Crystal  Case  Theory  Remark  Closest Se-C distance [Å]  Selenium–nitrogen distance [Å]
gaseous SeMe(NHMe)⁻  doublet, in loosely held pieces, anion of: methyl(methylamido)selenium  ωB97X-D3(BJ)  the ion is at best metastable  1.970  3.548